{"formula": "a polycrystalline fcc Ir interconnect line with no liner", "case": "trench twice as deep as wide, 295 K, diffuse walls, grains as long as the conductor is wide", "xc": "r²SCAN + a Boltzmann-Landauer line model", "remark": "not checked against measurements; some of the line model's inputs missed their lab checks; the functionals differ widely on the bulk resistivity", "total resistivity at 8 nm trench width [uOhm cm]": 15.6, "total resistivity at 10 nm trench width [uOhm cm]": 13.4, "total resistivity at 15 nm trench width [uOhm cm]": 10.4, "total resistivity at 20 nm trench width [uOhm cm]": 8.96, "total resistivity at 50 nm trench width [uOhm cm]": 6.35}